DFT results

## CdZnS2, (110) film, about 10 Å thick ({21-30} on the underlying hexagonal axes), with Se for the outermost S
HISS results
ionisation energy: 6.6 eV

## (110)-oriented B$_2$PAs surface (I$\bar{4}$2d, No. 122), slab thickness = 9.8 Å
PBEsol results
ionisation energy: 5.4 eV

## RbMgSb (P4/nmm), (100) surface, 12.1 Å film
WC results
ionisation energy: 3.4 eV

## (100)-oriented Li$_2$AgAsS$_4$ surface (I$\bar{4}$2m, No. 121), slab thickness = 13.9 Å
r2SCAN+rVV10 results
ionisation energy: 6.0 eV

## Sr2SbBr (R-3m), (11-20) surface, 7.1 Å film
HSE06 results
ionisation energy: 3.8 eV

## (11$\bar{2}$0)-oriented CdAl$_4$Sb$_4$S surface (R3m, No. 160), slab thickness = 4.3 Å
PBEsol results
ionisation energy: 5.3 eV

## (010)-oriented Rb$_2$CdSbH surface (P2$_1$/m, No. 11), slab thickness = 7.1 Å
HSE06 results
ionisation energy: 3.1 eV

## strontium molybdate(VI) (Cmcm, No. 63), (100) facet, slab thickness = 11.4 Å
vdW-DF-cx results
ionisation energy: 7.4 eV

## ordered Sn$_{0.5}$Ge$_{0.5}$S$_{0.75}$Se$_{1.25}$ (Pm, No. 6), isolated sheet, 2L
PBEsol+D3(BJ) results
remark: doubtful
ionisation energy: 6.1 eV

## (100)-oriented MgAg$_2$TiS$_4$ surface (I$\bar{4}$, No. 82), slab thickness = 8.5 Å
HSE06 results
ionisation energy: 6.5 eV

## (100)-oriented MgHg$_2$S$_3$ surface (Cmc2$_1$, No. 36), slab thickness = 12.3 Å
N12 results
ionisation energy: 5.9 eV

## (11$\bar{2}$0)-oriented CaAg$_2$S$_2$ surface (P$\bar{3}$m1, No. 164), slab thickness = 8.3 Å
r2SCAN results
ionisation energy: 4.8 eV

## (010)-oriented CdHg$_2$Te$_3$ surface (Cc, No. 9), slab thickness = 20.7 Å
PBEsol results
ionisation energy: 4.9 eV

## MgV$_2$O$_2$F$_8$, neutral vacant F site (Va$_{F}$) (site 2 of 3) in a sheet, calculated in a cell of 26 atoms
r2SCAN+D3(BJ)-ATM results
remark: doubtful
ionisation energy: 6.7 eV

## Ba2VO4 (I4/mmm), (001) surface, 19.9 Å film
r2SCAN results
ionisation energy: 1.0 eV

## (101)-oriented SrBe$_2$P$_2$ surface (I4/mmm, No. 139), slab thickness = 10.5 Å
mTASK results
ionisation energy: 4.9 eV

## (010)-oriented BiIn$_3$Se$_6$ surface (P2$_1$/m, No. 11), slab thickness = 6.2 Å
r2SCAN results
ionisation energy: 5.5 eV

## (001)-oriented gallium orthovanadate surface (C2/m, No. 12), slab thickness = 18.6 Å
optB88-vdW results
ionisation energy: 7.2 eV

## NaAg2AsO4 (I-42m), (100) surface, 4.9 Å film
r2SCAN+D3(BJ)-ATM results
ionisation energy: 4.9 eV

## (010)-oriented double perovskite Sr$_2$ScNbO$_6$ surface (P2$_1$/c, No. 14), slab thickness = 11.4 Å
optPBE-vdW results
ionisation energy: 6.0 eV

## (010)-oriented KCl$_2$ surface (C2/m, No. 12), slab thickness = 10.8 Å
LDA results
ionisation energy: 5.8 eV

## (100)-oriented CaTiN$_2$ surface (Pmmn, No. 59), slab thickness = 3.6 Å
r2SCAN results
ionisation energy: 3.5 eV

## LiCaSb (Pnma), (001) surface, 4.1 Å film
r2SCAN results
ionisation energy: 3.4 eV

## Hf$_2$SnSe$_6$ (C2/m, No. 12), isolated sheet, 2L
r2SCAN+D3(BJ) results
ionisation energy: 6.1 eV

## W$_2$MoS$_4$Te$_2$, neutral vacant S site (VS) (site 4 of 4) in a sheet, calculated in a cell of 27 atoms
LDA results
remark: doubtful
ionisation energy: 4.7 eV

## (101)-oriented BaGd$_2$PdO$_5$ surface (P4/mbm, No. 127), slab thickness = 8.7 Å
HSE06 results
ionisation energy: 4.9 eV

## (11$\bar{2}$0)-oriented LiNbO3-type magnesium metastannate surface, slab thickness = 7.9 Å
PBEsol results
ionisation energy: 6.8 eV

## (010)-oriented ordered BeHg$_{0.5}$Zn$_{0.5}$S$_2$ surface (Cm, No. 8), slab thickness = 5.5 Å
PBEsol results
ionisation energy: 6.0 eV

## K3BAs2 (C2/c), (110) surface, 12.6 Å film
PBEsol results
ionisation energy: 2.9 eV

## (101)-oriented red copper oxide surface (P4$_3$2$_1$2, No. 96), slab thickness = 7.0 Å
r2SCAN results
remark: doubtful: the cells may differ in a second way, such as a distortion that only some of them made, so their differences needn't come from the stated change
ionisation energy: 5.0 eV
expt.: Cu2O (Pn-3m): ionisation energy = 5.4 eV

## GdCuO2, (11-20) film, about 7 Å thick (on the ordered crystal's own axes), with Ga for the outermost Gd
HISS results
ionisation energy: 6.6 eV

## (100)-oriented LiAgMoO$_4$ surface (I$\bar{4}$, No. 82), slab thickness = 12.6 Å
HSE06 results
ionisation energy: 8.1 eV